Computed values

ordered GeSe1.5S0.5 (space group Cm) was studied in PET-OMAD-S (machine-learned potential) (remark: doubtful: it includes the strain energy of another functional's geometry), where its formation energy referenced to the Ibam phases of GeSe2 and GeS2 equals 2.378 meV atom⁻¹.